{"compound": "monoclinic (P21/c) phase of HfO2 doped with Zr at 50% of cation sites in a planar arrangement filling adjacent cation layers in sequence, perpendicular to the polar phase's c axis", "system": "Hf16Zr16O64 supercell, zero stress", "method": "r²SCAN+rVV10", "mean Born dynamical charge of Zr [e]": 5.24, "mean Born dynamical charge of Hf [e]": 5.20, "mean Born dynamical charge of O [e]": -2.61}
{"compound": "defective monoclinic ZrO2 (P21/c) containing non-charge-compensated O vacancies, 1.56% of O sites", "system": "Zr32O63 supercell, zero stress", "method": "r²SCAN+rVV10", "mean Born dynamical charge of Zr [e]": 5.26, "mean Born dynamical charge of O [e]": -2.67}
{"compound": "polar orthorhombic ZrO2 (space group Pca2₁)", "system": "(111)-oriented film, +2% biaxial strain", "method": "r²SCAN+rVV10", "mean Born dynamical charge of Zr [e]": 5.37, "mean Born dynamical charge of O [e]": -2.69}
{"compound": "t-phase HfO2 (space group P42/nmc) with 50 cation% Zr", "system": "fully relaxed Hf16Zr16O64 supercell, one special quasi-random structure", "method": "r²SCAN+rVV10", "mean Born dynamical charge of Zr [e]": 5.40, "mean Born dynamical charge of Hf [e]": 5.32, "mean Born dynamical charge of O [e]": -2.68}